Simulation summary

With HSE06, we obtain for Mg3Zn2Cu (Cmmm) a density of electronic states g(E) within roughly 0.2 eV on either side of the Fermi level of 0.251 states/eV per atom.

With r2SCAN0+SOC, we obtain for ordered Cd0.8Hg0.2Se0.2Te0.8 (I-4) ([110] axis strained by +2.4%, remaining dimensions unchanged) a calculated energy gap of 1.68 eV.

Calculations on TiCrAs2 (P-3m1) (with the lattice vectors of CrHfAs2) with LDA yield a net magnetic moment μ of 0.00 μ_B/atom.

With HSE06, we obtain for ordered Co2AsPSe0.5S1.5 (P1) a calculated density of 6.169 g/cc, a ⟨dNN⟩ of 2.237 Å, a lattice parameter a of 5.512 Å, a lattice parameter b of 5.513 Å, a cell parameter along the c axis of 5.515 Å and an average distance between P and its 4 nearest neighbours of 2.252 Å.

With PET-OMat-S (machine-learned potential), we obtain for ordered LaZn1.5Cd0.5 (P-6m2) a heat of formation of -0.35 eV per atom.

With PBEsol, we obtain for Ni2Ce3O6 (I4/mmm) (remark: doubtful) a net magnetic moment μ of 0.18 μ_B/atom.

With EAM (force field), we obtain for Ni2ZrMg (Fm-3m) a V/N of 16.0 Å^3/atom.

With MACE-MPA-0 (machine-learned potential), we obtain for Nb2FeSr3O9 (P-3m1) a lowest ω_opt(Γ) (< 0 if imaginary) of -98.34 cm⁻¹.

With r2SCAN, we obtain for AlCu3S4 (I-42m) ([001] axis strained by +2.25%, remaining dimensions unchanged) a ⟨dNN⟩ of 2.281 Å, a shortest bond length from Al to its first coordination sphere of 2.279 Å and a largest Al–ligand distance in the first coordination shell of 2.279 Å.

With HSE06, we obtain for ordered Hg0.2Zn0.8Te (R3m) (uniaxially strained by +3% along [1-100]) a lowest ω_opt(Γ) (< 0 if imaginary) of 23.00 cm⁻¹.

In the lab, CaO (Fm-3m) shows a static permittivity of 11.8 (NaCl type). Calculations on CaO (burnt lime) with PBEsol+D3(BJ) yield a static εr of 14.7.

With LDA, we obtain for InAgC4N4 (P-43m) (under an applied pressure of 6 GPa) a static εr of 3.5.